Simulation summary

Formula, Symmetry, System, Functional, Remark, Result
H4NF, P-43m, +3% shear strain between [110] and [001], PBEsol, -, ΔE vs. the undeformed cell 0.331 meV atom⁻¹; shear stress 0.626 GPa
SbS2, C2/m, +1% biaxial strain in the (001) plane, rVV10, -, ΔE vs. the undeformed cell 1.194 meV atom⁻¹; average in-plane stress (tensile positive) 0.767 GPa
GaK4Br5, "I4, tetragonal", +3% isotropic strain within the (001) plane, WC, -, ΔE vs. the undeformed cell 7.083 meV atom⁻¹; average in-plane stress (tensile positive) 0.998 GPa
Y2La2O4TeSe, "Amm2, orthorhombic", -1% isotropic strain within the (001) plane, r²SCAN, -, ΔE vs. the undeformed cell 2.473 meV atom⁻¹; average in-plane stress (tensile positive) -2.008 GPa
ordered Cd0.6Hg0.4Se, "I-4m2, tetragonal", +2% strain applied along the [100] axis, r²SCAN, -, ΔE vs. the undeformed cell 1.481 meV atom⁻¹; axial stress under uniaxial loading (tensile positive) 0.815 GPa
NbBaP2O8, "C2/m, monoclinic", +2.25% strain applied along the [100] axis, PBEsol, -, ΔE vs. the undeformed cell 1.250 meV atom⁻¹; axial stress under uniaxial loading (tensile positive) 0.959 GPa
AlGa2P2As, "I-4m2, tetragonal", "-2.25% biaxial strain in (001), no Poisson relaxation", r²SCAN+D3(BJ), -, ΔE vs. the undeformed cell 14.08 meV atom⁻¹; average in-plane stress (tensile positive) -4.989 GPa
AgLaBaS3, "Cmcm, orthorhombic", "+3% uniaxial deformation along [001], cell otherwise fixed", r²SCAN+SOC, -, ΔE vs. the undeformed cell 5.911 meV atom⁻¹; axial stress under uniaxial loading (tensile positive) 2.282 GPa
In3AlS6, Cm, +1.2% shear strain between [100] and [010], CHGNet 0.3.0+D3(BJ) (machine-learned potential), "doubtful: the cells may differ in a second way, such as a distortion that only some of them made, so their differences needn't come from the stated change", ΔE vs. the undeformed cell -0.192 meV atom⁻¹; shear stress 0.050 GPa
AcSCl, "F-43m, cubic", -0.5% isotropic strain within the (111) plane, r²SCAN, -, ΔE vs. the undeformed cell 0.340 meV atom⁻¹; average in-plane stress (tensile positive) -0.374 GPa
PtS, P42/mmc, +0.75% shear strain between [110] and [001], BEEF-vdW, -, ΔE vs. the undeformed cell 0.093 meV atom⁻¹; shear stress 0.198 GPa
Sr2Ba2P2O, "I4/mmm, tetragonal", -1% isotropic strain within the (001) plane, r²SCAN, -, ΔE vs. the undeformed cell 2.193 meV atom⁻¹; average in-plane stress (tensile positive) -1.257 GPa
Al2BaO4, "P6_322, hexagonal", +1.5% strain applied along the [0001] axis, PBEsol, -, ΔE vs. the undeformed cell 1.848 meV atom⁻¹; axial stress under uniaxial loading (tensile positive) 2.847 GPa
SnPbSe2, "P4/mmm, tetragonal", +0.8% isotropic strain within the (001) plane, r²SCAN+SOC, -, ΔE vs. the undeformed cell 1.495 meV atom⁻¹; average in-plane stress (tensile positive) 1.079 GPa
Fr2AsCl5, "I4mm, tetragonal", "+1.5% biaxial strain in (001), no Poisson relaxation", r²SCAN, -, ΔE vs. the undeformed cell 1.085 meV atom⁻¹; average in-plane stress (tensile positive) 0.306 GPa
wolframite InTaO4, P2/c, +6.75% shear strain between [100] and [010], PBEsol, -, ΔE vs. the undeformed cell 12.28 meV atom⁻¹; shear stress 4.789 GPa
B2NP, "P-4m2, tetragonal", -1.2% isotropic strain within the (110) plane, PET-OMat-S (machine-learned potential), -, ΔE vs. the undeformed cell 4.251 meV atom⁻¹; average in-plane stress (tensile positive) -6.618 GPa
Ge2Sn4Se5Te, "P3m1, trigonal", -0.5% isotropic strain within the (11-20) plane, N12, -, ΔE vs. the undeformed cell 0.399 meV atom⁻¹; average in-plane stress (tensile positive) -0.336 GPa
geikielite (MgTiO3), R-3, +3% biaxial strain in the (11-20) plane, PET-OMat-S+D3(BJ) (machine-learned potential), -, ΔE vs. the undeformed cell 16.02 meV atom⁻¹; average in-plane stress (tensile positive) 7.964 GPa
KTe, Pbam, -1.6% biaxial strain in the (001) plane, r²SCAN+D3(BJ), -, ΔE vs. the undeformed cell 2.107 meV atom⁻¹; average in-plane stress (tensile positive) -0.625 GPa
ordered Mg0.5Zn0.5Te, "P-4m2, tetragonal", "+1.5% biaxial strain in (100), no Poisson relaxation", PET-OMat-S (machine-learned potential), -, ΔE vs. the undeformed cell 3.986 meV atom⁻¹; average in-plane stress (tensile positive) 1.261 GPa
CsI2, C2/m, -1% biaxial strain in the (100) plane, PBEsol, -, ΔE vs. the undeformed cell 0.464 meV atom⁻¹; average in-plane stress (tensile positive) -0.149 GPa
CsBeBrCl2, Cc, +2.4% uniaxial strain along [100], PBEsol, -, ΔE vs. the undeformed cell 0.880 meV atom⁻¹; axial stress under uniaxial loading (tensile positive) 0.371 GPa
BAlAs2, "Pmm2, orthorhombic", -3% isotropic strain within the (001) plane, SCAN+rVV10, -, ΔE vs. the undeformed cell 20.13 meV atom⁻¹; average in-plane stress (tensile positive) -6.279 GPa
anatase-type ZrO2, -, -1.2% isotropic strain within the (110) plane, rigid-ion Morse (force field), -, ΔE vs. the undeformed cell 2.714 meV atom⁻¹; average in-plane stress (tensile positive) -2.554 GPa
Hf2Sn3S10, P-3m1, +3.6% shear strain between [11-20] and [0001], MACE-MPA-0+D3(BJ) (machine-learned potential), -, ΔE vs. the undeformed cell 1.050 meV atom⁻¹; shear stress 0.426 GPa
Ni3Nb, "Pmmn, orthorhombic", +1% strain applied along the [010] axis, PET-OMAD-S (machine-learned potential), -, ΔE vs. the undeformed cell 0.953 meV atom⁻¹; axial stress under uniaxial loading (tensile positive) 2.575 GPa
D022 Ni3Ta, "I4/mmm, tetragonal", -1.2% isotropic strain within the (001) plane, EAM (force field), -, ΔE vs. the undeformed cell 3.467 meV atom⁻¹; average in-plane stress (tensile positive) -3.971 GPa
ordered BaS0.5Se0.5, "R-3m, rhombohedral", -1.6% strain applied along the [0001] axis, PET-OMAD-S+D3(BJ) (machine-learned potential), -, ΔE vs. the undeformed cell 1.008 meV atom⁻¹; axial stress under uniaxial loading (tensile positive) -0.604 GPa
AlGaInN3, "P3m1, trigonal", -1% strain applied along the [0001] axis, PBEsol, -, ΔE vs. the undeformed cell 1.274 meV atom⁻¹; axial stress under uniaxial loading (tensile positive) -3.216 GPa
InLiNa2Br2Cl4, "P1, triclinic", +1.6% strain applied along the [100] axis, r²SCAN, -, ΔE vs. the undeformed cell 0.650 meV atom⁻¹; axial stress under uniaxial loading (tensile positive) 0.489 GPa
ordered Cs0.2K0.8H, "C2/m, monoclinic", -1.5% isotropic strain within the (001) plane, PBEsol, -, ΔE vs. the undeformed cell 1.022 meV atom⁻¹; average in-plane stress (tensile positive) -0.469 GPa